Simulation summary

| compound | space group | method | mean atomic volume [Å³ per atom] |
|---|---|---|---|
| hexagonal AlBNP | P-6m2 | PBE+D3 | 15.4 |
| TiGeO4 | Cmmm | DFT-PBE | 10.2 |
| cubic indium suboxide | Pn-3m | revPBE | 23.1 |
| cubic GeRu | Pm-3m | DFT-r2SCAN | 13.6 |